## MnB₄ in Immm
DFT (PBEsol) results
density of states within about 0.2 eV of the Fermi level: 0.161 states/eV per atom
spin polarisation near the Fermi level: -12.86 %
largest spin moment on one atom: 0.516 μB

## Mo₂ZrSiC₄ in P3m1
hybrid DFT (HSE06) results
density of states within about 0.2 eV of the Fermi level: 0.231 states/eV per atom

## NiCo2Ge2 in P4/mbm, at 5 GPa
DFT (PBEsol) results
density of states within about 0.2 eV of the Fermi level: 0.671 states/eV per atom

## Ag₂SrSi₂ in I4/mmm, +2% biaxial strain in (001), no Poisson relaxation
r²SCAN+D3(BJ) results
density of states within about 0.2 eV of the Fermi level: 0.306 states/eV per atom